* ordered Ta₀.₅Nb₀.₅Sb (Imm2): MACE-MPA-0 (machine-learned potential) mean atomic volume 22 Å³/atom